Simulation summary

We ran r2SCAN on trigonal SnInCuPtIrHf3Sb (#156) and found that its total magnetic moment per atom is 0.00 μ_B/atom. When Na2CaMn2GeV2O12 (I41/acd) is calculated with HSE06, the calculated minimum direct energy gap is 2.65 eV. When tetragonal ordered Mg0.8Cd0.2O (#87) is calculated with HSE06, the total magnetic moment per atom is 0.00 μ_B/atom. Experiment gives SiC (hexagonal, P63mc) a mean surface energy of 3 J/m². We ran r2SCAN on the (10-14) rhombohedral SiC surface (#160) (remark: may be polar) and found that its E_surf is 3.29 J/m².